Calculated properties

| crystal | symmetry | method | result |
|---|---|---|---|
| tetragonal Ba$_4$P$_4$Si | P4$_2$/nmc | r²SCAN+rVV10 | mean Bader atomic volume of barium 29.2 Å³; mean Bader atomic volume of silicon 9.9 Å³; mean Bader atomic volume of phosphorus 37.4 Å³ |
| Sc4Pd15Sn | P4/mmm | r2SCAN | volume per atom 15.8 Å^3/atom |